Simulation summary

r2SCAN gives boron-site carbon ($\mathrm{C_{B}}$) in B$_2$Nb$_3$ (P4/mbm, tetragonal) (1 in 12) a density of states within about 0.4 eV of the Fermi energy of 0.281 states/eV per atom.